Calculations on an interstitial Mo atom in amorphous hydrogenated silicon nitride, a-SiN:H, containing 20 at.% H (charge state 0, averaged over cells) with r2SCAN (remark: the glass is a bond-switching model) yield a Bader charge of Mo at the highest-energy point of the migration path of 0.92 e, a transition-state total magnetic moment for migration of 1 Bohr magnetons, a d_min(Mo–X), X = any atom, migration saddle point of 1.75 Å and an E_strain(TS) of the amorphous host, migration of 5.68 eV. With r2SCAN, we obtain for the Se–C complex (Se_S–C_S) in molybdenite (MoS2) (P6_3/mmc) (2H polytype, at the measured lattice, charge 0, atom: Mo with 1 C at 2.02 Å, 4 S at 2.40 to 2.41 Å and 1 Se at 2.55 Å, 2.0 Å from the defect) a net Bader charge on Mo in the ground state of 1.28 e and a shift in the QTAIM atomic charge of Mo from its value in the defect-free crystal of 0.02 e. Calculations on a surface Mo atom (bonded to H and 10 Mo, and to C of the adsorbate; level with the adsorbate-free surface's top heavy atom) beside reacted Hf(MeCp)2Me(OMe) (rearranged) on adsorbate-free Mo(110) (0.65 nm⁻² coverage) with r²SCAN on r²SCAN+rVV10 geometries (remark: other products may be lower) yield a Mo Bader charge (ground state) of 0.15 e and a Bader charge of Mo with the core hole (hole charge included) of -0.30 e. With r2SCAN, we obtain for molybdenum on a zirconium site at a coherent twin boundary on (111) passing through the cation plane in cubic ZrN (Fm-3m) a molybdenum Bader net charge at the nearest site to the fault plane of 1.04 e, a d_min(Mo–X) at the site nearest the fault plane, X = any neighboring atom of 2.302 Å, a QTAIM charge of Mo at a site remote from the fault of 1.12 e, a d_NN(Mo) far from the fault of 2.311 Å and a ΔV_rel at a site remote from the fault plane of -3.8 Å³.